Computed values

crystal; symmetry; case; method; remark; result; observed
Ba2NiN2; I4/mmm; -; DFT-HSE06; -; largest spin moment on one atom 1.269 μB; -
monoclinic O7Sc2V2; No. 12; (010) surface plane, film 4.4 angstroms in thickness; DFT-r2SCAN; -; largest spin moment on one atom 0.807 μB; -
NaOsOCl4; C2/m; sheet, 2 layers; HSE06+D3(BJ); doubtful; largest spin moment on one atom 0.984 μB; -
monoclinic CuMg5O6; No. 12; Au_{Cu}, 1/4 substitution; PBEsol+U; -; largest spin moment on one atom 0.725 μB; -
orthorhombic AsF6H2LiO; No. 74; v_{F}^{0} (site 1 of 2), 44-site supercell; r2SCAN+rVV10; doubtful: differences from other cells or methods may come from unequal k-meshes, smearings or other settings; largest spin moment on one atom 0.173 μB; -
K2NaCrH6; Fm-3m; (110) surface, 8.5 Å film; DFT-PBEsol; -; largest spin moment on one atom 2.872 μB; -
trigonal Au2CoIn2; No. 156; Ga_{Au} (11-fold site), 1/12 substitution; DFT-r2SCAN; -; largest spin moment on one atom 1.731 μB; -
CrFrSe2; -; (11-20) film, thickness ≈ 8 Å, indices referred to the ordered cell, Na substituted for the outermost Fr; HISS; -; largest spin moment on one atom 3.283 μB; -
FeBi2F8; C2/m; (100) surface, 9.3 Å film; DFT-r2SCAN; -; largest spin moment on one atom 3.379 μB; -
rhombohedral CoNiO6PdRh; No. 146; -; DFT-PBEsol; -; "largest spin moment on one atom 1.252 μB; energy of mixing from PdCo2RhO6 and PdNi2RhO6 in the R3 structure -15.99 meV/atom"; -
Tl2ReCl2Br4; C2/m; (110) surface, 5.7 Å film; HISS; not the ground state; largest spin moment on one atom 2.190 μB; -
CrSb3S8; R-3m; sheet, 2 layers; HSE03; -; largest spin moment on one atom 2.864 μB; -
cubic Br6Cs2U; No. 225; -; GAM; -; largest spin moment on one atom 2.236 μB; -
Ca3FeO4; Pm-3m; -; DFT-r2SCAN; -; largest spin moment on one atom 3.659 μB; -
orthorhombic CdO3V; No. 62; (100) surface plane, film 7.1 angstroms in thickness; PBEsol+SOC; -; "largest spin moment on one atom 0.930 μB; largest orbital moment on one atom, in size 0.015 μB"; -
tetragonal OTeU; No. 129; -; DFT-HSE06; -; largest spin moment on one atom 1.722 μB; ordered moment 2 μB (PbFCl type, for U)
3R-CuO2Y; -; W_{Cu}, 1/13 substitution; DFT-r2SCAN; doubtful; largest spin moment on one atom 0.317 μB; -
cubic Cl6K2Mn; No. 225; -; DFT-HSE06; -; largest spin moment on one atom 3.231 μB; -
cubic Ba2H6Ru; No. 225; v_{Ba}^{0}, 36-site supercell; BLYP; doubtful: the result may have an error that comes from the set-up or the analysis; largest spin moment on one atom 0.304 μB; -
triclinic FeO5Ti2; No. 2; -; DFT-r2SCAN; -; largest spin moment on one atom 3.607 μB; -
triclinic O5V2; No. 2; Re_{V} (5-fold site), 1/8 substitution; DFT-HSE06; doubtful: differences from other cells or methods may come from unequal k-meshes, smearings or other settings; largest spin moment on one atom 0.716 μB; -
rhombohedral NiO6PtSr3; No. 167; -; DFT-r2SCAN; -; largest spin moment on one atom 1.655 μB; -
trigonal Ca2MnO3; No. 164; -; DFT-PBEsol; -; largest spin moment on one atom 4.424 μB; -
cubic AsCrTe; No. 198; (001) surface plane, film 6.3 angstroms in thickness; DFT-HSE06; -; largest spin moment on one atom 3.277 μB; -
rhombohedral CrHf4N5; No. 166; v_{Cr}^{0}, 40-site supercell; DFT-HSE06; -; largest spin moment on one atom 2.403 μB; -
LaRuSbO6; P312; (11-20) surface, 10.5 Å film; r2SCAN+D3(BJ); -; largest spin moment on one atom 1.149 μB; -
monoclinic Br2ClCs4H; No. 10; Te_{Cl}, 1/4 substitution; DFT-r2SCAN; doubtful; largest spin moment on one atom 0.783 μB; -
Sb4Te3; R-3m; Nb substituting for Sb (6-fold site), 1 in 28; DFT-PBEsol; -; largest spin moment on one atom 1.196 μB; -
rhombohedral MnO6Sc2Ti; No. 146; -; WC; -; largest spin moment on one atom 4.325 μB; -
monoclinic CrFO4P; No. 15; -; LDA+U; -; largest spin moment on one atom 2.122 μB; -
tetragonal IrO4Rb4; No. 87; (100) surface plane, film 16.3 angstroms in thickness; HLE16; not the ground state; largest spin moment on one atom 1.600 μB; -
orthorhombic ordered V2Hf0.5Ti0.5O5; No. 38; -; WC; -; largest spin moment on one atom 1.818 μB; -